Simulation summary

With r²SCAN, we obtain for tetragonal AlGa3Pt4Ca2 (space group P-4m2) a PDOS(EF) of calcium 3d orbitals per eV per atom of Ca of 0.37, a PDOS(EF) of platinum 5d orbitals per eV per atom of Pt of 0.22, a PDOS(EF) of gallium 4s orbitals per eV per atom of Ga of 0.064, a PDOS(EF) of gallium 4p orbitals per eV per atom of Ga of 0.44 and a PDOS(EF) of aluminum 3p orbitals per eV per atom of Al of 0.49.
Calculations on TiTe3 (space group P21/m) with r²SCAN+rVV10 yield a PDOS(EF) of titanium 3d orbitals per eV per atom of Ti of 0.39, a PDOS(EF) of tellurium 5s orbitals per eV per atom of Te of 0.015 and a PDOS(EF) of tellurium 5p orbitals per eV per atom of Te of 0.29.
With r²SCAN, we obtain for tetragonal In3AgTi2 (space group P4/mmm) a PDOS(EF) of titanium 3d orbitals per eV per atom of Ti of 1.17, a PDOS(EF) of silver 4d orbitals per eV per atom of Ag of 0.033, a PDOS(EF) of indium 5s orbitals per eV per atom of In of 0.016 and a PDOS(EF) of indium 5p orbitals per eV per atom of In of 0.20.
Calculations on Ba3Zn2As2P2 (space group C2/m) with r²SCAN+rVV10 yield a PDOS(EF) of barium 5d orbitals per eV per atom of Ba of 0.090, a PDOS(EF) of zinc 3d orbitals per eV per atom of Zn of 0.002, a PDOS(EF) of arsenic 4s orbitals per eV per atom of As of 0.014, a PDOS(EF) of arsenic 4p orbitals per eV per atom of As of 0.21 and a PDOS(EF) of phosphorus 3p orbitals per eV per atom of P of 0.031.
Calculations on Zr4RhZn (space group P4/mmm) with r²SCAN yield a PDOS(EF) of zirconium 4d orbitals per eV per atom of Zr of 0.64, a PDOS(EF) of rhodium 4d orbitals per eV per atom of Rh of 0.57 and a PDOS(EF) of zinc 3d orbitals per eV per atom of Zn of 0.012.
With r²SCAN, we obtain for Cu3Ag17 (space group P1) a PDOS(EF) of copper 3d orbitals per eV per atom of Cu of 0.081 and a PDOS(EF) of silver 4d orbitals per eV per atom of Ag of 0.037.
Calculations on tetragonal Ir3Ti2Hf (space group P4/mmm) with r²SCAN yield a PDOS(EF) of hafnium 5d orbitals per eV per atom of Hf of 0.71, a PDOS(EF) of titanium 3d orbitals per eV per atom of Ti of 1.07 and a PDOS(EF) of iridium 5d orbitals per eV per atom of Ir of 0.27.
Calculations on orthorhombic ZnPdTm (space group Pnma) with r²SCAN yield a PDOS(EF) of thulium 5d orbitals per eV per atom of Tm of 0.63, a PDOS(EF) of palladium 4d orbitals per eV per atom of Pd of 0.11 and a PDOS(EF) of zinc 3d orbitals per eV per atom of Zn of 0.006.
With r²SCAN, we obtain for rhombohedral Ir3Se8 (space group R-3) a PDOS(EF) of iridium 5d orbitals per eV per atom of Ir of 0.48 and a PDOS(EF) of selenium 4p orbitals per eV per atom of Se of 0.29.
With r²SCAN, we obtain for tetragonal InAg4Mg3 (space group P4/mmm) a PDOS(EF) of silver 4d orbitals per eV per atom of Ag of 0.028, a PDOS(EF) of indium 5s orbitals per eV per atom of In of 0.061 and a PDOS(EF) of indium 5p orbitals per eV per atom of In of 0.49.
Calculations on Cs3Pu3SbSe8 (space group R-3m) with r²SCAN+rVV10 yield a PDOS(EF) of plutonium 6d orbitals per eV per atom of Pu of 0.041, a PDOS(EF) of plutonium 5f orbitals per eV per atom of Pu of 3.05, a PDOS(EF) of antimony 5s orbitals per eV per atom of Sb of 0.024, a PDOS(EF) of antimony 5p orbitals per eV per atom of Sb of 0.003 and a PDOS(EF) of selenium 4p orbitals per eV per atom of Se of 0.049.
Calculations on triclinic RhSi4As4 (space group P1) with r²SCAN yield a PDOS(EF) of rhodium 4d orbitals per eV per atom of Rh of 0.62, a PDOS(EF) of silicon 3p orbitals per eV per atom of Si of 0.19, a PDOS(EF) of arsenic 4s orbitals per eV per atom of As of 0.075 and a PDOS(EF) of arsenic 4p orbitals per eV per atom of As of 0.13.